formula & space group & case & method & result \\
\hline
C3PbSi2 & P3m1 & Ga-for-Si substitution (site 1 of 4), 1/12 substitution & v2-sregTM & reflectance R at λ = 589 nm 29.70 %; real refractive index (589 nm) 3.302; 589 nm extinction coefficient 0.529; real refractive index (193 nm) 2.664; 193 nm extinction coefficient 2.717 \\
vanadium(V) oxyfluoride & P2_1/c & nanosheet, 2 monolayers & DFT (LDA) & E_vac − E_CBM 6.65 eV \\